Calculated properties

InPd7, (100) slab, thickness ≈ 8 Å, Al substituted for the outermost In / HISS / work function 5.1 eV
Sb2AsS2 (C2/m, No. 12), Zn atom occupying a S lattice site (3-fold site), 8.33% Zn substitution / HSE06+D3 / lattice constant a 10.96 Å / lattice constant b 3.903 Å / lattice constant c 12.82 Å / mean distance from the doped site to its 3 nearest neighbours 2.744 Å / change in volume per atom 2.028 %